We ran TASK on ZnTe in P6_422, #181 (remark: doubtful) and found that its mean electron effective mass is 0.11 m_e. When ZnTe (F-43m) is measured, the electron mass is 0.12 m_e (average weighted mass). We ran PBEsol on Zn2HgMgO4 in I-42m, #121 (remark: doubtful: the gap is so narrow that the bands may be inverted) and found that its mean electron effective mass is 0.09 m_e. When C18H10Br2N2 in P2_1/c, #14 is calculated with SCAN (remark: doubtful), the mean electron effective mass is 3.51 m_e. When MgB4 in Pnma, #62 ((001) biaxial strain, ε = +1.2%) is calculated with r²SCAN, the mean electron effective mass is 0.44 m_e.